## HfIrCoAl [I4̄m2]
DFT (PBEsol) results
bulk modulus: 206 GPa

## AuCuSi₂ [P2/m], neutral Si_Cu, 32-atom host supercell, chemical potentials taken from the elemental phases
DFT (PBEsol) results
formation energy: 1.36 eV

## ScZr₄Ru₅(110) [P4/mmm], film thickness 6.8 Å
vdW-DF-cx results
remark: doubtful: it includes the strain energy of another functional's geometry
surface energy: 2.69 J/m²

## chalcopyrite CuInSe₂, Br_Se, 1 out of 16
HSE06 hybrid DFT results
computed widest gap near the Fermi level: 0.606 eV
computed gap between filled and empty levels: 0.000 eV
experimental value: undoped CuInSe2 (chalcopyrite, I-42d): band gap 1.02 eV